Task: estimate the PBEsol+D3 result for PbSnCu5 in P4/mmm.
Answer: electronic density of states near the Fermi level (within about 0.2 eV) 0.319 states/eV per atom

Task: estimate the r2SCAN result for Cr2Nb2TaN5 in Imm2 (at 10 GPa).
Answer: electronic density of states near the Fermi level (within about 0.2 eV) 0.391 states/eV per atom, spin polarization ratio near the Fermi energy 0.45 % and largest local spin magnetic moment μ_spin 2.497 μ_B

Q: What does PBEsol give for WVB4 in Pmmm?
A: The Debye temperature Θ_D from the average sound velocity is 750.1 K.

Q: What does HSE06 give for YCa3 in P4/mmm (remark: doubtful: it includes the strain energy of another functional's geometry)?
A: The formation enthalpy is 0.09 eV/atom.

Task: estimate the PBEsol result for Pd12Mn3Mo in P4/mmm (at 6 GPa).
Answer: cell volume per atom 14.0 Å^3/atom

Task: estimate the r2SCAN result for EuPd5 in F-43m.
Answer: K_0 130 GPa

Task: estimate the BEEF-vdW result for NiMnP in P4/nmm.
Answer: total magnetic moment per atom 0.68 μB per atom

Task: estimate the HSE06+D3 result for Bi2La2O4I3Br in I4mm.
Answer: cell volume per atom 25.2 Å^3/atom

Q: What does HSE06 give for MgHg2O3 in Cmc21?
A: The theoretical minimum direct band gap is 0.868 eV.

Q: What does LDA give for SnSTe in R-3m?
A: The electronic density of states near the Fermi level (within about 0.2 eV) is 0.404 states/eV per atom and the relative energy E_rel (reference: P2/m structure) is 29.71 meV per atom.

Q: What does MEAM (force field) give for Co4Mn3Fe in Im-3m (remark: without LO-TO splitting)?
A: The maximum zone-center phonon frequency (no LO-TO splitting) is 307 cm⁻¹.

Q: What does LDA give for SbNS2F6 in C2/m?
A: The cell volume per atom is 14.4 Å^3/atom.

Q: What does MACE-MPA-0 (machine-learned potential) give for Pd5YCaAsP in P4mm (remark: without LO-TO splitting)?
A: The maximum zone-center phonon frequency (no LO-TO splitting) is 288 cm⁻¹.

Q: What does HSE12 give for C15 ZrCo2 in Fd-3m?
A: The theoretical band-gap energy is 0.00 eV.

Q: What does PBEsol+U give for AlCr2ScO6 in R3?
A: The largest local spin magnetic moment μ_spin is 2.913 μ_B.

Task: estimate the r2SCAN result for PdNiPt2Zr4 in Pm.
Answer: unit cell dimension a 5.393 Å, b 4.305 Å, unit-cell edge length c 6.378 Å, mass density 10.32 g/cm^3, avg. NN distance r_NN 2.739 Å and angle between the a and c axes of the conventional cell 90.04 °

Task: estimate the vdW-DF-cx result for B2 AlIr (at 12 GPa).
Answer: cell volume per atom 13.0 Å^3/atom

Task: estimate the HLE17 result for CrAsSe in Pca21 (spins parallel).
Answer: total magnetic moment per atom 1.00 μB per atom

Task: estimate the SevenNet-0 (machine-learned potential) result for La2Ag3Pd in Pmm2.
Answer: cell volume per atom 24.5 Å^3/atom

Q: What does SCAN+rVV10 give for InCaF6 in Fm-3m?
A: The theoretical band-gap energy is 0.00 eV.

Q: What does r2SCAN give for Pd2CuIn in P4/mmm (+2% biaxial strain in the (110) plane)?
A: The cell volume per atom is 15.6 Å^3/atom.

Task: estimate the LDA result for VTe2 in P63mc.
Answer: electronic density of states near the Fermi level (within about 0.2 eV) 0.819 states/eV per atom, spin polarization ratio near the Fermi energy 36.39 % and largest local spin magnetic moment μ_spin 1.075 μ_B

Q: What does r2SCAN+rVV10 give for Ge4Sb2S7 in R-3m (-3% uniaxial strain along [1-100], other dimensions held)?
A: The theoretical minimum direct band gap is 0.322 eV.

Q: What does GAM give for ZrNaPO5 in C2/c (remark: doubtful)?
A: The electron effective mass m* is 1.64 m_e.